According to rev-vdW-DF2, gaseous Ti2(dmae)4(C2H4O2)2 in the saturated vapor over solid Ti2(dmae)4(C2H4O2)2 (C2H4O2 has SMILES [O-]CC[O-]) (molecular crystal, space group P-1, 1 formula unit per primitive cell) (remark: this method missed its lab check on differences between like compounds; melting and decomposition are ignored; this method overstates metal-organics' vapor pressures, on average over tenfold; this functional's sublimation energies depend on the pseudopotentials) has a y_i at T_sat(1 Torr) of 0.012.